First-principles data

Task: estimate the r2SCAN meta-GGA result for tetragonal Rb2PdGeO4(113) in P42/m (remark: perhaps lowered by a distortion).
Answer: γ_surf 0.79 J/m²

Q: What does r²SCAN+rVV10 give for tetragonal KTl4In5Se10(211) in I4/mcm?
A: The γ_surf is 0.44 J/m².

Q: What does r2SCAN meta-GGA give for cubic MgPt2Sn3(211) in Pn-3m?
A: The γ_surf is 1.06 J/m².

Q: What does r2SCAN meta-GGA give for rhombohedral Ge2TeSe(11-20) in R3m?
A: The γ_surf is 0.32 J/m².